{"compound": "Mo₂Fe", "space_group": "P3̄m1, no. 164", "system": "P3̄m1 site ordering, fraction of unlike pairs = 67%", "method": "LDA", "electronic DOS in a window of about ±0.4 eV centered on the Fermi energy [states/eV per atom]": 1.070, "spin polarization around the Fermi energy [%]": 24.53, "largest atomic spin magnetic moment [μB]": 1.710}
{"compound": "Mg3Ru2", "space_group": "P4132", "system": "+1% biaxial strain in the (001) plane", "method": "PBE", "electronic DOS in a window of about ±0.4 eV centered on the Fermi energy [states/eV per atom]": 0.534, "strain energy per atom [meV atom⁻¹]": 1.574, "mean biaxial stress (tension positive) [GPa]": 1.552}